MgZnPtO₄ [Imma, #74], (110) facet by r2SCAN meta-GGA → surface energy γ 1.68 J m-2
MoNi8 [I4/mmm], (301) surface, no spin by DFT (PBEsol) → surface energy γ 2.50 J m-2
MnCr₂Se₄ [C2/m, #12], (010) facet by r2SCAN meta-GGA → surface energy γ 0.80 J m-2
RbCdScTe₃ [Cmcm, #63], (131) facet by r2SCAN+rVV10 → surface energy γ 0.43 J m-2
MgIn₅S₈ [F4̄3m, #216], (100) facet by r2SCAN meta-GGA → surface energy γ 0.32 J m-2
NiMnO₂(OH) [Cmc2₁, #36], (130) facet by r2SCAN meta-GGA → surface energy γ 1.45 J m-2
cotunnite-type SrH2 [Pnma], (102) surface by r2SCAN+rVV10 → surface energy γ 0.61 J m-2
Sc₃HfSi₈ [Pmm2, #25], (111) facet by r2SCAN meta-GGA → surface energy γ 1.43 J m-2
Li₃YIn₄ [Im3̄m, #229], (211) facet by r2SCAN+rVV10 → surface energy γ 0.88 J m-2
La₅Sb₄Te [Immm, #71], (105) facet by r2SCAN+rVV10 → surface energy γ 0.67 J m-2
Cu2SiTe3 [Cc], (110) surface by r2SCAN meta-GGA → surface energy γ 0.35 J m-2
V-phase Nb₄Ni₄Si₇, (100) facet, treated as non-magnetic by r2SCAN meta-GGA → surface energy γ 1.96 J m-2